Calculated properties

1. ordered Cr2As0.5P0.5 (space group P4/mmm), 1 + 1 superlattice: PBEsol (remark: not the ground state) density of states within about 0.4 eV of the Fermi level 1.226 states/eV per atom, spin polarisation near the Fermi level 46.38 %, largest spin moment on one atom 1.700 μB, magnetocrystalline anisotropy (positive for an easy axis) -0.001 meV/atom, magnetocrystalline anisotropy per volume (positive for an easy axis) -0.008 MJ/m³, orbital moment of the most magnetic element -0.005 μB
2. CoAlGe (space group Pnma): r2SCAN density of states within about 0.4 eV of the Fermi level 0.494 states/eV per atom
3. Ti6NiPt (space group F4_132), 2 + 2 superlattice: r2SCAN density of states within about 0.4 eV of the Fermi level 1.219 states/eV per atom
4. TiMnV4Mo2 (space group Pmmm), 1 + 1 superlattice: r2SCAN density of states within about 0.4 eV of the Fermi level 1.048 states/eV per atom
5. CrTi2HfC2N2 (space group Cm), 4 + 4 superlattice: r2SCAN density of states within about 0.4 eV of the Fermi level 0.231 states/eV per atom, spin polarisation near the Fermi level -10.26 %, largest spin moment on one atom 2.430 μB
6. BaMg2Co (space group Cmcm): LDA (VWN) density of states within about 0.4 eV of the Fermi level 0.972 states/eV per atom, largest spin moment on one atom 0.000 μB
7. ordered Pd3Al0.5In0.5 (space group Fm-3m), 1 + 1 superlattice: PBEsol density of states within about 0.4 eV of the Fermi level 0.758 states/eV per atom, shear modulus (Hill average) 53.56 GPa, Young's modulus (Hill average) 146.3 GPa, Poisson's ratio (Hill average) 0.366, longitudinal speed of sound in a polycrystal 4.838 km/s, transverse speed of sound in a polycrystal 2.226 km/s
8. Ta2NiRh (space group P2/m), 2 + 2 superlattice: PBEsol density of states within about 0.4 eV of the Fermi level 0.940 states/eV per atom
9. ScCo3B2 (space group P6/mmm): r2SCAN density of states within about 0.4 eV of the Fermi level 0.547 states/eV per atom
10. Y2AgMg (space group Fm-3m): r2SCAN density of states within about 0.4 eV of the Fermi level 0.921 states/eV per atom
11. 3R-TaS2 (space group R3m): r²SCAN+D3(BJ) density of states within about 0.4 eV of the Fermi level 0.610 states/eV per atom
12. ZrNbCN (space group Pmma): HSE03+SOC density of states within about 0.4 eV of the Fermi level 0.228 states/eV per atom
13. C15 NbCr2 (space group Fd-3m): AM05 density of states within about 0.4 eV of the Fermi level 1.143 states/eV per atom
14. Ti2Ni (space group I4/mmm): PBEsol density of states within about 0.4 eV of the Fermi level 0.866 states/eV per atom
15. Mo2RhCu5 (space group Amm2): r2SCAN density of states within about 0.4 eV of the Fermi level 0.780 states/eV per atom
16. Ti3MoCu2 (space group P4/mmm): r2SCAN density of states within about 0.4 eV of the Fermi level 1.074 states/eV per atom
17. Pt3Mg2In (space group P4/mmm): rev-vdW-DF2 density of states within about 0.4 eV of the Fermi level 0.285 states/eV per atom
18. Y4GePTe2 (space group Cmmm): PBEsol density of states within about 0.4 eV of the Fermi level 0.294 states/eV per atom
19. Al2PBi (space group R-3m): HSE06 density of states within about 0.4 eV of the Fermi level 0.336 states/eV per atom
20. Ti3Sn (space group Pm-3m): AM05 density of states within about 0.4 eV of the Fermi level 1.505 states/eV per atom
21. NbMoN (space group P4/nmm): PBEsol density of states within about 0.4 eV of the Fermi level 0.314 states/eV per atom
22. NbRu2Ti (space group P4/mmm): PBEsol density of states within about 0.4 eV of the Fermi level 1.117 states/eV per atom, highest zone-centre vibration of the computed cell 259.5 cm⁻¹
23. MgNb2C (space group R-3m): optB86b-vdW density of states within about 0.4 eV of the Fermi level 0.593 states/eV per atom
24. Sc3Sb2Te (space group P-3m1): PBEsol density of states within about 0.4 eV of the Fermi level 0.413 states/eV per atom